Computed values

HSE06 on r2SCAN geometries run on amorphous InGaZnO4 quenched at 3 K/ps, In atom (bonded to 6 O at 2.08 to 2.27 Å), pristine structure from quench run 7 (remark: such values missed their lab check, which had only other elements; a learned potential made the glass; the sign means little, as η is near 1) finished: ¹¹⁵In C_Q = -184 MHz